Calculations on the Mo-F pair (Mo on Cu's site and F on Cu's site) in Cu (Fm-3m) (108-site supercell, 4.14 Å apart, on lattice sites 3.57 Å apart, sharing no host neighbours) with r2SCAN yield a shortest F-Cu distance of 2.23 Å and a displacement of F off the lattice site of 0.56 Å.